{"formula": "Lu₇YC₃N", "sg": "Cm, #8", "xc": "PBEsol", "ΔH_f [eV atom⁻¹]": -0.6}
{"formula": "ordered In₀.₂₅Al₀.₇₅Sb", "sg": "R3m, #160", "xc": "N12", "remark": "doubtful: it includes the strain energy of another functional's geometry", "ΔH_f [eV atom⁻¹]": 0.0}
{"formula": "Ir₃MoTi₂Si₃", "sg": "Amm2, #38", "xc": "TM", "remark": "doubtful: it includes the strain energy of another functional's geometry", "ΔH_f [eV atom⁻¹]": -0.9}
{"formula": "GaIn₂Al₃P₄As₂", "sg": "Cm, #8", "xc": "r2SCAN", "ΔH_f [eV atom⁻¹]": -0.5}
{"formula": "ZrYN₂", "sg": "R3̄m, #166", "xc": "r²SCAN+SOC", "remark": "doubtful: it includes the strain energy of another functional's geometry", "ΔH_f [eV atom⁻¹]": -2.0}
{"formula": "MgZnGe4O10", "sg": "C2", "xc": "r2SCAN", "ΔH_f [eV atom⁻¹]": -2.0}
{"formula": "Ca₂CsO₆I", "sg": "R3, #146", "xc": "SevenNet-0 (machine-learned potential)", "ΔH_f [eV atom⁻¹]": -1.7}
{"formula": "NiCuZnAl", "sg": "P4mm", "xc": "r2SCAN", "ΔH_f [eV atom⁻¹]": -0.3}
{"formula": "BeZn2CdSeTe3", "sg": "Cm", "xc": "r²SCAN+rVV10", "remark": "doubtful: it includes the strain energy of another functional's geometry", "ΔH_f [eV atom⁻¹]": -0.5}
{"formula": "Ni₂ZrTe₃", "sg": "P2₁/m, #11", "xc": "r²SCAN+D3(BJ)", "ΔH_f [eV atom⁻¹]": -0.6}
{"formula": "HgInPd₁₀Se₂", "sg": "I4/mmm, #139", "xc": "vdW-DF", "remark": "doubtful: it includes the strain energy of another functional's geometry", "ΔH_f [eV atom⁻¹]": -0.2}
{"formula": "AlPtSr₂", "sg": "R3m, #160", "xc": "HSE06", "remark": "doubtful: it includes the strain energy of another functional's geometry", "ΔH_f [eV atom⁻¹]": -0.7}